DFT results

Calculations on ordered BeSe0.5Te0.5 (space group I-42d) with DFT (PBEsol) (remark: doubtful) yield an average electron effective mass of 0.34 m_e. With DFT (PBEsol), we obtain for the (11-20) Pb4SSe2Te surface (space group R3m) (d_slab = 4.3 Å) a conduction band minimum below the vacuum level of 3.33 eV. With EV93, we obtain for a chlorine atom occupying an oxygen lattice site (3-fold site) in NaNiAsO4 (space group R-3) (1/24 substitution) a net spin magnetisation per cell of 11 μ_B and a highest spin moment of any atom of 1.627 μ_B. With r2SCAN+D4, we obtain for the neutral indium vacancy (site 2 of 3) in In3Al5PAs7 (space group Pm) (supercell of 32 atoms) (remark: doubtful: the moment doesn't fit the electron count, so bands are partly filled on this k-mesh) a theoretical largest gap near E_F of 1.289 eV and a theoretical occupied-unoccupied gap of 0.000 eV. With DFT (PBEsol), we obtain for a cobalt atom occupying a palladium lattice site (site 4 of 4) in Sc3Pd7 (space group P-1) (1/21 substitution) a substitution energy of 1.59 eV. Calculations on RhPtAg (space group P4/nmm) with HSE06 hybrid DFT yield a density of states N(E) averaged over approximately E_F ± 0.4 eV of 0.580 states/eV per atom. With r2SCAN meta-GGA, we obtain for a neutral Zn vacancy (site 1 of 3) in La2AgZn4Ge3 (space group P-4m2) (30-atom cell, from the pure elements) (remark: doubtful) an E_f of 0.45 eV. Calculations on a (110)-oriented slab of RuCo2Al (~8 Å thick, outermost Al replaced by Pt) with HSEsol yield a theoretical band gap of 0.00 eV. Calculations on V4GaGeC2 (space group P-6m2) with HSE12 yield a theoretical band gap of 0.00 eV. Calculations on the (110) YScIrNi surface (space group F-43m) (d_slab = 9.2 Å) with r2SCAN meta-GGA yield an average nearest-neighbor distance of 2.674 Å, a distance between the top and bottom atomic planes of the slab of 7.497 Å and a minimum interatomic distance of 2.614 Å. With DFT (PBEsol), we obtain for a phosphorus atom occupying a germanium lattice site (site 9 of 12) in ordered Sn0.0625Ge0.75Si0.1875 (space group Pm) (1/24 substitution) a substitution energy of 0.33 eV. With DFT (PBEsol), we obtain for Mo substituting for Hg in stannite Cu2HgSiTe4 (space group I-42m) (1 in 4) (remark: doubtful: the moment doesn't fit the electron count, so bands are partly filled on this k-mesh) a theoretical occupied-unoccupied gap of 0.000 eV.